Simulation summary

With HSE06+D3, we obtain for C10H12O8 [P-1] (at 2 GPa) a calculated lowest direct band-gap energy E_dir of 4.547 eV.
With r2SCAN, we obtain for PbCsI3 [Cmcm, No. 63] (under biaxial strain of +1.6% in the (001) plane, other dimensions fixed) a calculated lowest direct band-gap energy E_dir of 2.793 eV.
With HSE06, we obtain for Na5H4F [R-3m, No. 166] a calculated lowest direct band-gap energy E_dir of 5.427 eV.
Calculations on SnCs2Cl3Br [I4mm, No. 107] with B3LYP yield a calculated lowest direct band-gap energy E_dir of 2.676 eV.
Calculations on Ni2In-type SrF2 (at a pressure of 6 GPa) with LDA yield a calculated lowest direct band-gap energy E_dir of 6.702 eV.
Calculations on InKCl3 [R3, No. 146] with r2SCAN0 yield a calculated lowest direct band-gap energy E_dir of 4.581 eV.
With PBE0, we obtain for TiZnCdSe4 [I-4, No. 82] a calculated lowest direct band-gap energy E_dir of 3.204 eV.
With HSE06+D3, we obtain for C4H3OsO4P [Cc, No. 9] (cell parameters taken from C4H3FeO4P) a calculated lowest direct band-gap energy E_dir of 4.233 eV.